Computed values

We ran r²SCAN+rVV10 on rev-vdW-DF2 geometries on an ordered monolayer of the thiol C11H24S (R-SH → RS* + ½ H2, R = undecyl) on clean Ni(111) single-crystal surface (molecular coverage 4.81 nm⁻², 1 per periodic cell) (remark: this kind of calculation missed its lab check; such changes were mostly too negative) and found that its WF shift vs. uncoated substrate is -1.67 eV. When the reaction Zr(CH3O)(MeCp)2(CH3)* + H* → Zr(CH3O)(MeCp)2* + CH4* on Al-terminated D023-ZrAl3(110) is calculated with rev-vdW-DF2, the length of the breaking Zr-C bond in the transition state is 2.51 Å, the TS C···H distance (bond formation) is 1.44 Å, the TS imaginary mode frequency with a frozen slab (absolute value) is 990 1/cm, the Q_ads^TS (Bader, net) is -0.60 e and the ZPVE correction to the forward barrier height is 0.06 eV. When the ligand transfer F* + SOCl2 → Cl* + SOFCl, which hands Cl to a top Zr atom (originally bonded to 6 F) on (1̄11) crystal plane of beta-phase ZrF₄, as a surface (1.80 nm² slab cell) is calculated with r²SCAN+rVV10 (remark: not checked against measurements), the adsorption energy before reaction (negative if bound) is -0.72 eV, the overall reaction energy, separated reactants to separated products is 0.43 eV, the E(adsorbed products) − E(separated reactants) is 0.69 eV and the overall reaction energy for the lowest-energy surface structure found, separated reactants to separated products is 0.22 eV. When the reaction SiH4(g) + H* → SiH3* + H2(g) (exchange with a surface group; the molecule's H atom bonds to the surface group's H atom, and the rest of the molecule stays on the surface) at a surface P atom on H:InP(001)-2×2 (1.39 nm² periodic cell with one H atom on every dimer) is calculated with RPBE//r²SCAN+rVV10 (remark: not checked against measurements), the reaction energy ΔE, separated reactants → separated products is 0.08 eV, the reaction energy from separated reactants to separated products, best site found is -0.11 eV and the reaction energy excluding product desorption (separated reactants to adsorbed products) is 0.08 eV.